a skutterudite Rh<sub>2</sub>Ge<sub>3</sub>Se<sub>3</sub>(01-12) slab (terminated by 2 Ge, with 2 Se beneath, from the bulk band edges) was studied in hybrid DFT (HSE06), where its E<sub>vac</sub> − E<sub>VBM</sub> equals 4.8 eV.

The (001) surface of Sr3Ag4Sb4 (space group Immm) (ending in Sr over 2 Ag and, on the other side, ending in SrSb2 over Sr) was studied in r2SCAN+rVV10, where its surface energy averaged over both terminations equals 0.94 J/m² and its azimuthally averaged mean surface stress (tensile > 0) equals 0.7 N/m.

a tetragonal CsHF<sub>2</sub>(112) slab (F-terminated, with Cs<sub>2</sub>H<sub>2</sub>F<sub>2</sub> beneath) was studied in DFT (r2SCAN), where its shift of the outer F atoms toward the vacuum, relative to the slab midplane equals -0.48 angstrom.

A Ga–Be defect pair (GaSi–BeSi) in 4H-SiC was studied in hybrid DFT (HSE06), where its binding energy (p-type limit, E<sub>F</sub> = E<sub>v</sub>, positive means attraction) equals 0.29 eV, its binding energy (E<sub>F</sub> = E<sub>v</sub> + E<sub>g</sub>/2, positive means attraction) equals -0.79 eV, its binding energy (n-type limit, E<sub>F</sub> = E<sub>c</sub>, positive means attraction) equals -0.98 eV and its binding energy (neutral pair from neutral constituents, positive means attraction) equals 0.29 eV.

Within r2SCAN with HSE06 band edges, a vacant F site (VF) in InCaF<sub>5</sub> (space group C2/c) (Wyckoff site 8f, x = 0.24, y = 0.03, z = 0.63, optimal growth conditions for forming this defect) (remark: further charges may be stable) is found to have a defect formation energy at the valence band maximum (q = +1) of -4.01 eV, a defect formation energy at the valence band maximum (q = 0) of 1.52 eV and a defect formation energy at the valence band maximum (q = -1) of 7.30 eV.

O-site Cl (ClO) in InPrO<sub>3</sub> perovskite (4c position, (x, y, z) = (0.45, 0.25, 0.62), growth chemical potentials minimizing the defect's E<sub>form</sub>) was studied in r2SCAN with HSE06 band edges, where its defect formation energy at mid-gap equals 1.69 eV.

Se-site As (AsSe) in B3 BeSe (at the chemical potential limit most favorable to the defect) was studied in r2SCAN with HSE06 band edges (remark: further charges may be stable), where its defect formation energy at the valence band maximum (q = 0) equals 0.95 eV and its defect formation energy at the valence band maximum (q = -1) equals 2.23 eV.

CuCrO2 (space group P63/mmc) was studied in r2SCAN+U, where its hull distance equals 0.0 meV atom⁻¹ and its calculated density equals 5.62 g/cm^3.

Within r2SCAN with HSE06 band edges, interstitial H in Ag2BeSiSe4 (space group I-4) (in the growth that favours it most) is found to have a defect formation energy at the valence band maximum (q = +1) of 0.67 eV, a defect formation energy at the valence band maximum (q = 0) of 2.44 eV and a defect formation energy at the valence band maximum (q = -1) of 3.24 eV.

A vacant Bi site (VBi) in Bi<sub>2</sub>Ca<sub>6</sub>AsP (space group P2<sub>1</sub>/c) (at the chemical potential limit most favorable to the defect) was studied in r2SCAN+rVV10 with HSE06 band edges, where its defect formation energy at the valence band maximum (q = +3) equals 0.24 eV, its defect formation energy at the valence band maximum (q = +2) equals 0.59 eV, its defect formation energy at the valence band maximum (q = +1) equals 1.30 eV, its defect formation energy at the valence band maximum (q = 0) equals 2.61 eV and its defect formation energy at the valence band maximum (q = -1) equals 4.49 eV.

Within DFT (r2SCAN), a random alloy of Mo0.233Mn0.767B (space group Cmcm) is found to have a heat of formation of -0.4 eV/atom.

Er on Cu's site in delafossite CuScO2 (space group R-3m) (in the growth that favours it most) was studied in r2SCAN with HSE06 band edges, where its defect formation energy at mid-gap equals 4.76 eV.

Within r2SCAN+rVV10 with HSE06 band edges, N on O's site in Sn2(SO4)3 (space group P-1) (site 2i at 0.31 0.77 0.03) is found to have a no. of unpaired electrons for defect charge +1 of 0.00, a no. of unpaired electrons for defect charge 0 of 1 and a no. of unpaired electrons for defect charge -1 of 0.00.

Within PBE0, a Zr–F defect pair (ZrSc–FO) in C-type Sc<sub>2</sub>O<sub>3</sub> is found to have a binding energy (F<sub>O</sub><sup>•</sup> + Zr<sub>Sc</sub><sup>•</sup> -> (F<sub>O</sub>-Zr<sub>Sc</sub>)<sup>••</sup>, positive means attraction) of -0.50 eV, a binding energy (F<sub>O</sub><sup>•</sup> + Zr<sub>Sc</sub><sup>×</sup> -> (F<sub>O</sub>-Zr<sub>Sc</sub>)<sup>•</sup>, positive means attraction) of 0.02 eV, a binding energy (F<sub>O</sub><sup>•</sup> + Zr<sub>Sc</sub>′ -> (F<sub>O</sub>-Zr<sub>Sc</sub>)<sup>×</sup>, positive means attraction) of 0.42 eV, a binding energy (F<sub>O</sub><sup>×</sup> + Zr<sub>Sc</sub>′ -> (F<sub>O</sub>-Zr<sub>Sc</sub>)′, positive means attraction) of 0.20 eV and a binding energy (F<sub>O</sub>′ + Zr<sub>Sc</sub>′ -> (F<sub>O</sub>-Zr<sub>Sc</sub>)′′, positive means attraction) of 0.05 eV.

Within DFT (r2SCAN), a GaRhY(100) slab (space group Pnma) (Y-terminated, with Ga beneath) is found to have a shift of the outer Y atoms toward the vacuum, relative to the slab midplane of -0.17 angstrom.

a cubic Laves phase Al<sub>2</sub>Tm(100) slab (terminated by 2 Al, with Tm beneath) was studied in DFT (r2SCAN), where its electron work function equals 4.2 eV.

Within DFT (r2SCAN), a dilute Ba solute in Yb3Pd (space group Pnma) (remark: it replaces Yb) is found to have a solution enthalpy at the solid solubility limit of 0.67 eV and a relaxation volume ΔV<sub>rel</sub> of 15.6 Å³ per solute atom.

a NdTlP<sub>2</sub>S<sub>7</sub>(110) slab (space group P2<sub>1</sub>/c) (S-terminated, with TlS beneath) was studied in r2SCAN+rVV10, where its specific surface energy equals 0.3 J/m².

Within DFT (r2SCAN), a Dy<sub>2</sub>CuS<sub>2</sub>O<sub>14</sub>Te<sub>2</sub>(011) slab (space group P-1) (terminated by a half layer of O, with a half layer of S<sub>2</sub>O<sub>2</sub>, O, a half layer of O and Dy beneath) is found to have a shift of the outer O atoms toward the vacuum, relative to the slab midplane of -0.09 angstrom.

K on Ba's site in Ba2TiO4 (space group P21/c) (site 4e at 0.31 0.16 0.07) was studied in DD-RSH-CAM (remark: further charges may be stable), where its E(+2/+1) - E<sub>VBM</sub> equals 1.69 eV, its E<sub>CBM</sub> - E(+2/+1) equals 5.61 eV, its E(+1/-1) - E<sub>VBM</sub> equals 2.19 eV and its E<sub>CBM</sub> - E(+1/-1) equals 5.11 eV.

Within r2SCAN+rVV10 with HSE06 band edges, N on S's site in Ag2In2Te3S (space group C2) (in the growth that favours it most) is found to have a defect formation energy at the valence band maximum (q = 0) of 3.44 eV and a defect formation energy at the valence band maximum (q = -1) of 3.48 eV.

Within r2SCAN+rVV10 with HSE06 band edges, interstitial H in Tl2GeSe3 (space group P-1) (in the growth that favours it most) is found to have a defect formation energy at mid-gap of 1.36 eV.

Within r2SCAN with HSE06 band edges, B-site Be (BeB) in Na<sub>3</sub>BP<sub>2</sub> (space group P2<sub>1</sub>/c) (at the chemical potential limit most favorable to the defect) (remark: further charges may be stable) is found to have a defect formation energy at mid-gap of 0.64 eV.

Within r2SCAN with HSE06 band edges, Zr-site P (PZr) in ZrHfO<sub>4</sub> (space group Cmmm) (at the chemical potential limit most favorable to the defect) is found to have a defect formation energy at the valence band maximum (q = 0) of 3.85 eV and a defect formation energy at the valence band maximum (q = -1) of 6.83 eV.